Calculated properties

orthorhombic HfMoTa2Si4 (hafnium molybdenum tantalum silicide) (Pmmm) / HSE06 / minimum optical phonon frequency ω_min at the Γ point (imaginary modes negative) -113.4 cm⁻¹
Ca2MgO3 (P-3m1) / PBEsol / minimum optical phonon frequency ω_min at the Γ point (imaginary modes negative) 163.8 cm⁻¹ / relative permittivity ε_r (electronic contribution, averaged over directions) 3.748 / long-wavelength refractive index n_∞ averaged over polarisation directions 1.936 / refractive index difference n_e − n_o -0.003
rhombohedral Sn3NO4F3 (R3) / SevenNet-l3i5 (machine-learned potential) / minimum optical phonon frequency ω_min at the Γ point (imaginary modes negative) 51.13 cm⁻¹
tetragonal Ta-Cu compound TaCu2 (I4/mmm) / EAM (force field) / minimum optical phonon frequency ω_min at the Γ point (imaginary modes negative) 133.4 cm⁻¹
Cu3Mg (Pm-3m) / LDA / minimum optical phonon frequency ω_min at the Γ point (imaginary modes negative) 184.3 cm⁻¹
NbRuIr2 (P4/mmm) / PBEsol / minimum optical phonon frequency ω_min at the Γ point (imaginary modes negative) 125.9 cm⁻¹
tetragonal CaCo2AsP (I4mm) / MACE-MPA-0 (machine-learned potential) (remark: doubtful: it relaxed to a cell whose proportions differ from the given one's by over 8%) / minimum optical phonon frequency ω_min at the Γ point (imaginary modes negative) 136.4 cm⁻¹
monoclinic Co2Ge3 (cobalt germanide) (C2/c) / PET-OMat-S (machine-learned potential) / minimum optical phonon frequency ω_min at the Γ point (imaginary modes negative) 81.63 cm⁻¹
orthorhombic TlInO2 (thallium indium oxide) (Ima2) / MACE-MPA-0 (machine-learned potential) / minimum optical phonon frequency ω_min at the Γ point (imaginary modes negative) 42.00 cm⁻¹
cubic Y-Pt compound YPt7 (Fm-3m) / PET-OMAD-S (machine-learned potential) / minimum optical phonon frequency ω_min at the Γ point (imaginary modes negative) 89.81 cm⁻¹
BaTi2SnO6 (P4/mmm) / SevenNet-0 (machine-learned potential) / minimum optical phonon frequency ω_min at the Γ point (imaginary modes negative) -212.5 cm⁻¹
tetragonal La-Co-Ga compound LaCo2Ga2 (P4/nmm) / PET-OMat-S (machine-learned potential) / minimum optical phonon frequency ω_min at the Γ point (imaginary modes negative) 54.54 cm⁻¹